| Compound | Symmetry | Case | Theory | Remark | Surface energy [J/m2] | experimental value |
|---|---|---|---|---|---|---|
| Ta4VC5 | Immm | (010) surface, 4.4 Å film | PET-OMat-S (machine-learned potential) | - | 1.39 | - |
| (10-10)-oriented V2C surface | P-3m1 | t_film = 5.0 Å | PET-OMat-S (machine-learned potential) | - | 3.10 | - |
| (1 0 0)-oriented Cd2ZnSe3 surface | I-4m2 | t_film = 8.5 Å | PET-OMAD-S (machine-learned potential) | - | 0.34 | - |
| (1 0 0)-oriented Y2Sc2InN5 surface | C2/m | t_film = 9.4 Å | PET-OMat-S+D3(BJ) (machine-learned potential) | - | 2.97 | - |
| (1 0 0)-oriented CoNiSi4 surface | P4/nmm | t_film = 5.7 Å | PBE | - | 1.54 | - |
| (11-20)-oriented MnB2 surface | P6/mmm | t_film = 6.0 Å | SevenNet-0 (machine-learned potential) | not the ground state | 2.06 | - |
| (0 0 1)-oriented CdO surface | Fm-3m | t_film = 4.7 Å | PBEsol | - | 0.68 | CdO (Fm-3m): mean surface energy 0.5 J/m² (rough surface enthalpy from heat of dissolution of powder, heat of solution calorimetry) |
| (0001)-oriented corundum-type In2O3 surface | - | t_film = 4.9 Å | MACE-MPA-0 (machine-learned potential) | - | 1.15 | - |
| (0001)-oriented hcp Ru surface | P63/mmc | t_film = 12.7 Å | EAM (force field) | - | 3.03 | - |
| (11-20)-oriented ZrSiC2 surface | P63mc | t_film = 4.9 Å | MACE-MPA-0 (machine-learned potential) | - | 0.99 | - |
| (0 0 1)-oriented SnS2 surface | Fd-3m | t_film = 10.3 Å | PBE | doubtful: it includes the strain energy of another functional's geometry | 0.28 | - |
| (0 1 0)-oriented ZrTiSi4 surface | Pmmn | t_film = 5.4 Å | PBE+rVV10L | doubtful: it includes the strain energy of another functional's geometry | 1.86 | - |